Y2Co5Ge4 [Fmmm]
functional: r²SCAN
nearest neighbours (Co–Ge): 2.28 Å
nearest neighbours (Y–Ge): 3.07 Å